DFT results

Formula & Symmetry & Method & Remark & Result \\
\hline
C19H16ClNO2 & P-1 & DFT-HSE06 & - & calculated least direct gap 3.78 eV; calculated band gap with spin-orbit coupling 3.74 eV \\
Bi2La2OS4F & P-4m2 & DFT-r2SCAN & - & electrons per atom (filled shells, La 5d) 1.2; band centre from the Fermi level (filled shells, La 5d) -4.97 eV; electrons per atom (filled shells, La 4f) 0.2; band centre from the Fermi level (filled shells, La 4f) -4.13 eV; electrons per atom (filled shells, Bi 6s) 1.9; band centre from the Fermi level (filled shells, Bi 6s) -11.48 eV \\
Ti2TaS6 & C2/m & r2SCAN+rVV10 & metallic, and in good metals electrons carry most of the heat & bulk over shear modulus 1.82; longitudinal sound speed 4.15 km/s; transverse sound speed 2.34 km/s; mean sound speed 2.60 km/s; Debye temperature 286 K; minimum lattice thermal conductivity 0.67 W/(m K) \\
TiScB4 & P6/mmm & DFT-r2SCAN & - & electrons per atom (filled shells, Sc 3d) 1.9; band centre from the Fermi level (filled shells, Sc 3d) -2.48 eV; electrons per atom (filled shells, Ti 3d) 2.8; band centre from the Fermi level (filled shells, Ti 3d) -2.74 eV; electrons per atom (filled shells, B 2p) 2.6; band centre from the Fermi level (filled shells, B 2p) -4.19 eV \\